Calculated properties

Q: What does rev-vdW-DF2 give for the reaction AlH3(N(CH3)3)* → AlH2(N(CH3)3)* + H* on Al/Ni-terminated NiAl(110) precovered with 3.0 Me-amd per nm² (1.64 nm² cell, Me-amd: N,N'-dimethylacetamidinate) (remark: getting through the layer probably has a higher barrier)?
A: The Al-H distance in the transition state (breaking bond) is 2.39 Å, the magnitude of the transition state's imaginary frequency (rigid slab) is 253 cm-1, the net Bader charge on the adsorbate in the transition state is -0.02 e and the zero-point correction to the forward barrier is 0.02 eV.